With r2SCAN ΔSCF on r2SCAN+rVV10 geometries, we obtain for a surface Co atom (bonded to 9 Co, and to Cl of the adsorbate; 0.1 Å above the adsorbate-free surface's top heavy atom; one of 3 alike) beside reacted SiMe3Cl (split into C2H6Si (on Co), CH3 (on Co) and Cl (on Co)) on bare Co(0001) surface (θ = 1.19 nm⁻²) (remark: its lab check passed, but had no case like this; other products may be lower; about the mean of a spin-split line) a Co 2p3/2 CLS relative to the substrate component of -0.10 eV, a Co 2p3/2 CLS in the initial-state approximation, relative to the substrate peak of -0.14 eV and a final-state contribution to the Co 2p3/2 core-level shift relative to the substrate peak of 0.04 eV.
With transition-state theory on optB88-vdW//r2SCAN+rVV10, we obtain for the reaction AcOH → OAc* + H* (by O-H scission; AcOH = acetic acid) on amorphous Al2O3 with 7.2 OH per nm² (1.11 nm² cell, gas at 10 Pa) (remark: r2SCAN+rVV10 missed its lab check on sticking probabilities; includes a surface proton's move; one patch of a glass that a learned potential made; the slab has a lower form) a log10 of the forward rate constant from the adsorbed state (s⁻¹) at 250 °C of 11.0.
Calculations on Ge on Zr's site in HfZrO4 in P-1 (an ordered alloy, in the growth that favours it most, with chemical potentials relative to the elements of -3.38 eV for Ge and -9.04 eV for Zr) with r2SCAN with HSE06 band edges (remark: not checked against measurements) yield a formation energy (charge +2, Fermi level at VBM) of -0.07 eV, a formation energy (charge 0, Fermi level at VBM) of 1.45 eV, a formation energy (charge -1, Fermi level at VBM) of 5.32 eV, a formation energy (charge -2, Fermi level at VBM) of 8.84 eV and a formation energy ΔE_f with the Fermi level at the center of the bandgap of 1.45 eV.
Calculations on the reaction SiHCl3(g) + H* → SiHCl2* + HCl(g) (exchange with a surface group; the two bonds swap partners) at a surface Si atom that is rebonded to a step on H-covered Si(001)-2×1 with rebonded SB steps (4.73 nm² cell) with HSE06-D3(BJ)//r2SCAN+rVV10 (remark: not checked against measurements) yield an activation energy from the adsorbed state of 1.87 eV, a transition-state energy relative to the separated reactants of 1.39 eV, an E_a,rev (from adsorbed products) of 1.35 eV and a max(E_j − E_i) over all states i and later states j of the reaction path, including the desorbed state of 1.87 eV.
Calculations on aqueous Si–N hydrolysis (cluster: Si(NH₂)₃-NHCH₃, model for: SiCN, reagent: H2O, assisting species: H₃PO₄) (associative attack at 1 molar etchant, with 3 more water molecules included explicitly) with r2SCAN-D4/SMD//B3LYP-D4 (remark: this method missed its lab check; probably overstates the barrier, as another protonated group would leave first; another path, with a much lower barrier, may be taken instead; ωB97M-V's Si-N barriers are far below those from measured etch rates) yield a largest free energy barrier at 25 °C measured from the reactants or any preceding minimum of 44.6 kJ/mol and a log10 of the Eyring rate constant per bond (s⁻¹) at 25 °C and 1 M etchant of 5.0.
With RPBE//rev-vdW-DF2, we obtain for the reaction CH* + O* → OH* + C* on Rh(111) (remark: not checked against measurements) a ΔE_r (each adsorbed species calculated separately) of 0.67 eV.
Calculations on the reaction Al(CH3CH(CH2)CH3)3(g) + Ir(acac)(CO)2(g) → IrAl(s) + CH3C(O)CHCCH2(g) + 2 CH3C(CH2)CH3(g) + CH3CCH(g) + 3 CO(g) + 4 H2(g) (acac: acetylacetonate) with r2SCAN+rVV10//rev-vdW-DF2 (remark: this method missed its lab check, putting depositions too far uphill) yield a ΔE_rxn (electronic) of 8.23 eV, a reaction free energy at 200 °C with each gas at 1 bar of 0.68 eV, a reaction free energy at 300 °C with each gas at 1 bar of -0.63 eV and a reaction free energy at 400 °C with each gas at 1 bar of -1.95 eV.
Calculations on the gas-phase reaction [Sr(acac)2]2 → 2 Sr(acac)2 (acac: acetylacetonato) with ωB97M(2)//PBE0-D3(BJ) (remark: not checked against measurements) yield an enthalpy of dissociation at 298 K of 180.2 kJ/mol.
Calculations on C54 titanium digermanide in Fddd (a < b < c) with RPBE + Boltzmann transport (remark: the same calculation in r2SCAN missed its lab check) yield an a-axis phonon-limited resistivity at 373 K of 19.4 micro-ohm cm, a phonon-limited electrical resistivity along b at 373 K of 23.0 micro-ohm cm, an electrical resistivity due to phonon scattering at 373 K, current along c of 20.2 micro-ohm cm and a direction-averaged phonon-limited resistivity at 373 K of 20.7 micro-ohm cm.
Calculations on a parallel-stacked MoSe₂/WSe₂/MoSe₂ sandwich structure (AbA BcB AbA) (atomic planes listed from the bottom, A/B/C for anions, layers strained to share one in-plane unit cell) with r2SCAN+rVV10 (remark: not checked against measurements) yield a valence band edge E_v at the zone centre relative to the vacuum above the top surface of -5.163 eV, a layer 1 character of the valence-band maximum (bottom layer = 1) of 17 %, a layer 2 character of the valence-band maximum (bottom layer = 1) of 67 %, a layer 3 character of the valence-band maximum (bottom layer = 1) of 17 %, a conduction band minimum at K relative to the top vacuum level of -4.000 eV and a share of the CBM partial charge density in layer 1 from the bottom of 50 %.
With ωB97M-V//r2SCAN+rVV10, we obtain for the reaction N-SiCl3* + N2H4 → N-SiCl2(NHNH2)* + HCl (co-reactant's ligand exchange; following N-H* + SiCl4 → N-SiCl3* + HCl; the grafted Si is bonded to one NH of the surface) on β-Si₃N₄(0001) surface with 6.0 NH₂/nm² and 6.0 NH/nm² (surface cell area 1.50 nm²) (remark: r2SCAN+rVV10 missed its lab check on barriers) an activation energy from the adsorbed state of 0.71 eV and a transition-state energy relative to the separated reactants of 0.11 eV.
Calculations on an In atom (with a share of the trapped electrons; neighbours O at 2.18, 2.19, 2.20 and 2.30 Å; nearest metal In at 3.03 Å; 1.41 Å from the defect) at an O vacancy holding one H (charge -1; as H on metal; the missing O was bonded to 1 In, 1 Ga and 2 Zn; nearest metals In at 1.4 Å, In at 2.1 Å, In at 2.1 Å, Zn at 3.0 Å and Ga at 3.4 Å) in In-Ga-Zn oxide (amorphous, 4:2:3 metal atomic ratio) with r²SCAN (remark: a learned potential made the glass; metals trap two of the electrons, and in HSE06 such forms are almost never as stable as charge +1) yield a defect-induced increase in the s-electron population of the atom's sphere of 0.14.
Calculations on the bond-breaking step that turns adsorbed CH₃CH into adsorbed CH₂CH plus hydrogen adatom on Al/Ni-terminated NiAl(110) with rev-vdW-DF2 (remark: this method missed its lab check) yield a barrier height from the adsorbed reactant to the transition state of 0.60 eV.
Calculations on the chlorine-on-oxygen substitutional defect in amorphous indium-gallium-zinc oxide (In:Ga:Zn molar ratio of 1:1:2) with HISS (remark: a learned potential made the glass; not checked against measurements; some of its traps are shallow in r2SCAN, and may ionise in a larger cell) yield a std. dev. of the charge-state transition level ε(+1/-1) over sites of 0.51 eV.
With rev-vdW-DF2//r2SCAN+rVV10, we obtain for SiH3Cl adsorbed on non-crystalline SiO₂ with 4.1 surface OH groups per square nanometer (1.45 nm² surface unit cell) (remark: not checked against measurements; one patch of a glass that a learned potential made; the slab has a lower form) a non-dissociative adsorption energy (negative if bound) of -0.52 eV.
With HSE06-D3(BJ)//r2SCAN+rVV10, we obtain for the reaction Ru(tmm)(CO)3 → Ru(tmm)(CO)2* + CO (Ru(tmm)(CO)3 = tricarbonyl(trimethylenemethane)ruthenium) at a full inhibitor layer of bis(dimethylamino)dimethylsilane (bound by SiMe2(NMe2)2 + H* → SiC4H12N* + C2H7N; 1.7 per nm²), less one molecule per cell, on non-crystalline HfO₂ with 6.7 surface OH groups per square nanometer (1.19 nm² surface unit cell) (remark: not checked against measurements; one patch of a glass that a learned potential made) an energy of the adsorbed products relative to the separated reactants of -0.16 eV and a net reaction energy with reactants and products at infinite separation of 0.28 eV.